Simulation summary

ZrPt2S4Se2 (space group P3m1)
functional: r2SCAN+rVV10
conduction-band effective mass: 0.54 m_e

C6H9N3S2 (space group P21)
functional: rVV10
V/N: 11.5 A^3/atom

ordered Ge0.875Sn0.125 (space group P-43m)
functional: DFT (PBEsol)
Poisson's ratio ν_H in the Hill approximation: 0.235
H_V (empirical estimate): 6.153 GPa
v_L (polycrystal): 4.692 km s⁻¹
transverse sound velocity v_t of the polycrystalline aggregate: 2.761 km s⁻¹
Debye temperature Θ_D from the average sound velocity: 314.3 K

Ir3Co4Rh (space group P4mm)
functional: DFT-LDA
net magnetization: 0.60 μB per atom